Crystal, Space group, System, Theory, Remark, Result
Pu2Pd2In(100), P4/mbm, 7.4 Å slab, LDA, not the ground state, net magnetic moment μ 2.22 μB/atom
BaSiF6(110), Fm-3m, 9.0 Å slab, HSE06, -, mean nearest-neighbor separation 1.795 angstrom; extent of the slab's atomic coordinates along the surface normal 8.254 angstrom; shortest nearest-neighbor distance 1.630 angstrom
PtNi2B, Cmcm, -, r2SCAN, -, volume per atom 10.4 Å³/atom
CoNiCu3Al5, P4mm, -, r2SCAN, -, DOS near E_F (about ±0.2 eV) 0.184 states/eV per atom; spin polarization around the Fermi energy 12.96 %; maximum spin magnetic moment on a single atom 0.870 μB